[PET-OMAD-S (machine-learned potential)] Ga6O (space group #166) (remark: without LO-TO splitting): ω_max(Γ) = 544 cm-1
[MACE-MPA-0 (machine-learned potential)] Sc2Rh4TlAl (space group #123) (remark: without LO-TO splitting): ω_max(Γ) = 287 cm-1
[PBEsol] Pb2NiO3F (space group #129) (remark: doubtful; without LO-TO splitting): ω_max(Γ) = 541 cm-1
[rVV10] C4Se6 (space group #14) (remark: without LO-TO splitting): ω_max(Γ) = 1411 cm-1
[SevenNet-0 (machine-learned potential)] Ni4CuAl3 (space group #47) (remark: without LO-TO splitting): ω_max(Γ) = 326 cm-1
[MEAM (force field)] FeCoNi6 (space group #25) (remark: without LO-TO splitting): ω_max(Γ) = 299 cm-1
[MACE-MPA-0+D3(BJ) (machine-learned potential)] Na2H4InO4Cl (space group #129) (remark: without LO-TO splitting): ω_max(Γ) = 3530 cm-1
[PET-OMat-S (machine-learned potential)] Ca2Ni4AgSn3 (space group #115) (remark: without LO-TO splitting): ω_max(Γ) = 230 cm-1
[SevenNet-l3i5 (machine-learned potential)] MnFeSn (space group Pnma) (remark: without LO-TO splitting): ω_max(Γ) = 265 cm-1
[PET-MAD-S 1.6 (machine-learned potential)] Pb2HgSe2Te (space group #8) (remark: without LO-TO splitting): ω_max(Γ) = 162 cm-1
[PBEsol] Sr2SbTaO6 (space group #148), at p = 6 GPa (remark: without LO-TO splitting): ω_max(Γ) = 771 cm-1
[SevenNet-l3i5 (machine-learned potential)] CrRuP (space group #62) (remark: without LO-TO splitting): ω_max(Γ) = 410 cm-1